Computed values

* 3C-SiC [F-43m], Re on C's site: HSE06 zero-phonon line for electron capture in charge state +2 1.50 eV, reorganization energy for electron capture by the q = +2 defect 0.30 eV, mean phonon energy E_ph for capture of an electron by the +2 charge state 74 meV, lower limit on the Huang–Rhys factor for electron capture by a center of charge +2 4.1, classical CC-diagram barrier to nonradiative electron trapping by a defect of charge +2 1.19 eV, peak photon energy emitted if electron capture by the +2 charge state is radiative 1.20 eV
* HZO (HfZrO4) [Cmmm], B on the O site, Wyckoff 4j, CN = 2 (Hf) + 1 (Zr), ⟨d⟩ = 2.10 Å: DD-RSH-CAM (remark: an unsure finite-size correction; a charge may not be stable) zero-phonon line (ZPL) for hole capture at q = +4 3.87 eV, relaxation energy E_rel (hole capture, initial charge +4) 1.21 eV, average phonon energy ⟨ħω⟩ for hole trapping at a defect of charge +4 63 meV, lower-bound Huang-Rhys factor for capture of a hole by the defect with charge +4 19.2, classical activation barrier to radiationless hole capture at a centre of charge +4 1.46 eV, luminescence peak if a centre of charge +4 captures a hole radiatively 2.66 eV